Simulation summary

Q: What does r²SCAN give for Ba$_{3}$F$_{10}$Hf in Cmcm?
A: The Ba root mean square displacement (1D RMSD) at 298 K is 0.099 Å, the Hf root mean square displacement (1D RMSD) at 298 K is 0.078 Å and the F root mean square displacement (1D RMSD) at 298 K is 0.127 Å.

Task: estimate the r²SCAN result for Cu$_{3}$GeO$_{10}$P$_{2}$ in P2$_{1}$/m.
Answer: Cu root mean square displacement (1D RMSD) at 298 K 0.094 Å, Ge root mean square displacement (1D RMSD) at 298 K 0.070 Å, P root mean square displacement (1D RMSD) at 298 K 0.069 Å and O root mean square displacement (1D RMSD) at 298 K 0.097 Å

Q: What does r²SCAN give for Cs4Cu3F10 in C2?
A: The Cs root mean square displacement (1D RMSD) at 298 K is 0.141 Å, the Cu root mean square displacement (1D RMSD) at 298 K is 0.113 Å and the F root mean square displacement (1D RMSD) at 298 K is 0.143 Å.

Task: estimate the r²SCAN result for C$_{4}$TaZr$_{3}$ in Cmmm.
Answer: Zr root mean square displacement (1D RMSD) at 298 K 0.049 Å, Ta root mean square displacement (1D RMSD) at 298 K 0.053 Å and C root mean square displacement (1D RMSD) at 298 K 0.059 Å